DFT results

Within r²SCAN, interstitial F next to interstitial H in CaF2 [Fm-3m] (charge 0, C3v symmetry, local vibrational mode: the 3rd highest of 4) is found to have a displacement angle θ relative to ⟨111⟩ (defect F) of 1 deg.